An ordered monolayer of the carboxylic acid C12H22O2 (R-COOH → RCOO* + H*, R = undec-10-enyl, H* on a surface anion) on bare (101) surface of anatase TiO2 was studied in optB88-vdW on rev-vdW-DF2 geometries (remark: not checked against measurements; a small difference, which magnifies errors), where its ΔE_rxn per additional molecule for a coverage change from 2.58 to 3.45 nm⁻² (exothermic if negative) equals -2.7 eV and its ΔE_rxn per additional molecule for a coverage change from 3.45 to 5.17 nm⁻² (exothermic if negative) equals -2.3 eV.